H2 I1 Pr1 (R-3m, no. 166) by r²SCAN+rVV10 => volume 19.9 Å³ per atom
Ag5Ga3 (Immm) by DFT (r2SCAN) => resistivity times mean free path along worst axis 17.5 ×10⁻¹⁶ Ω m²
Ca1 La3 Sn12 (P4/mmm, no. 123) by DFT (r2SCAN) => states at the Fermi level 0.57 per eV per atom
Ga2 Ir1 La1 Ru1 (I-4m2, no. 119) by DFT (r2SCAN) => field gradient Vzz (La) -16.1 ×10²¹ V/m², field gradient's asymmetry (La) 0.00, quadrupole coupling size (La) 80.4 MHz, highest NQR line (La) 17.2 MHz, field gradient Vzz (Ru) 8.83 ×10²¹ V/m², field gradient's asymmetry (Ru) 0.00